DFT results

Within r2SCAN+rVV10, C₂₄H₁₈CuN₂O₈ [No. 2] is found to have a mean atomic volume of 10 A^3/atom.

Within DFT-r2SCAN, Pt₇Ge₂B₂ [No. 65] is found to have a per-atom electron population of the occupied B(2p) states of 2.5 and an occupied B 2p band centre relative to E_F of -5.52 eV.

BiNi₂Se₃ [No. 164] was studied in DFT-r2SCAN, where its magnetic moment per atom equals 0.0 μB per atom.

Within r2SCAN+U+rVV10, (NH4)2VOF4 [Pna21] is found to have a second-order elastic constant C44 of 22.0 GPa, a second-order elastic constant C55 of 15.7 GPa and a second-order elastic constant C66 of 24.4 GPa.